compound	space group	system	functional	remark	result
alpha-GaN	-	gallium monovacancy adjacent to a boron substitutional on gallium, charge 0, C1 symmetry, local vibrational mode: the 5th highest of 6, in a phonon gap	r²SCAN	its lab check passed, but had no case like this; the ground state's spin is unsure	Δω_harm (¹¹B→¹⁰B at defect B) 4.6 1/cm
4H-SiC	-	magnesium substitutional on silicon adjacent to an arsenic substitutional on silicon, 4H polytype, charge -1, C1 symmetry, local vibrational mode: the 4th highest of 5, mostly of atoms other than the defect's Mg, in a phonon gap	r²SCAN	its lab check passed, but had no case like this; the structure may be metastable in r2SCAN	²⁴Mg → ²⁶Mg isotope shift of the harmonic frequency (defect Mg atom substituted) -1.9 1/cm
zinc-blende GaP	F-43m	O on P's site next to interstitial H, charge 0, C3v symmetry, local vibrational mode: the highest of 4, mainly a stretch of Ga-H	r²SCAN	the cell may be too small	H→D isotope shift of the defect's harmonic vibrational frequency -615.6 1/cm; harmonic isotopic frequency ratio ω_H/ω_D (D substituted for the H atom of the defect) 1.406
zinc blende GaAs	-	oxygen substitutional on arsenic adjacent to a magnesium substitutional on gallium, charge -2, Cs symmetry, local vibrational mode: the 3rd highest of 3	r²SCAN	-	Δω_harm (¹⁶O → ¹⁸O at the defect O) -1.7 1/cm; ²⁴Mg → ²⁶Mg isotope shift of the harmonic frequency (defect Mg atom substituted) -5.4 1/cm
wurtzite ZnO	P6_3mc	aluminum substitutional on zinc, charge +1, C3v symmetry, local vibrational mode: the 2nd highest of 5, mainly a stretch of O-Al	r²SCAN	its lab check passed, but had no case like this	¹⁶O → ¹⁸O isotope shift of the harmonic frequency for an O atom 1.79 Å from the defect Al atom -9.8 1/cm
2H-MoS2	P63/mmc	Cl on S's site next to O on S's site, 2H polytype, at the measured lattice, charge 0, Cs symmetry, local vibrational mode: the 2nd highest of 3	r²SCAN	-	Δω_harm (¹⁶O → ¹⁸O at the defect O) -23.5 1/cm
cubic Y2O3	-	silicon substitutional on yttrium adjacent to a nitrogen substitutional on oxygen, charge +4, C1 symmetry, local vibrational mode: the 3rd highest of 6	r²SCAN	its lab check passed, but had no case like this	harmonic vibrational frequency shift on substituting ³⁰Si for the defect's ²⁸Si -11.0 1/cm